First-principles data

fluorinated monoclinic HfO2(-111), with 18.3 F per nm², ligand transfer F* + AlCl(CH3)2 → CH3* + AlFCl(CH3), which hands CH3 to a top Hf atom (originally bonded to 5 F and 3 O), 1.31 nm² cell by ωB97M-V//r²SCAN+rVV10 (remark: not checked against measurements; the starting site has a lower form; the surface is metastable, as it has a lower form) -> ΔE of the deepest bound state found vs. the separated reactants -1.53 eV